Computed values

Zn_In with added H near the a-HfO2/a-In2O3 interface, within non-crystalline In2O3, 3.1 Å from interface no. 1 | HISS (remark: one site in one model; shallow levels aren't counted; its depth differs with its charge) | stable charge state at the VBM of amorphous In2O3 2 e | q(EF = E_CBM), a-In2O3 0.00 e